Calculated properties

When neutral Vac(F) in cubic calcium fluoride (CaF2) (Fm-3m, #225) (supercell of 24 atoms) is calculated with GGA-PBEsol, the total spin magnetic moment of the cell is 1 Bohr magnetons and the largest local spin magnetic moment μ_spin is 0.092 Bohr magnetons.